Simulation summary

* amorphous Ga2O3, Ga atom (bonded to 5 O; 4.00 Å from the defect) at an O vacancy with one H 2.1 Å away (charge -1; as H on metal; the missing O was bonded to 3 Ga; the metals nearest to the vacant site are Ga at 1.4 Å, Ga at 1.6 Å, Ga at 2.2 Å, Ga at 3.2 Å and Ga at 3.6 Å): r²SCAN (remark: such values missed their lab check; a learned potential made the glass; metals trap two of the electrons) nuclear quadrupole coupling constant C_Q of ⁷¹Ga -18.3 MHz, asymmetry parameter of the nuclear quadrupole interaction 0.75
* amorphous In-Ga-Zn oxide (In:Ga:Zn = 1:4:1), Ga atom (bonded to 5 O; 3.08 Å from the defect) at interstitial H (charge -1; as H on metal; nearest metals Ga at 1.6 Å, Zn at 2.7 Å, Ga at 3.1 Å, Ga at 3.2 Å and Zn at 3.3 Å): LAK on r2SCAN geometries (remark: such values missed their lab check; a learned potential made the glass; usually not the lowest form at this charge) nuclear quadrupole coupling constant C_Q of ⁷¹Ga -15.4 MHz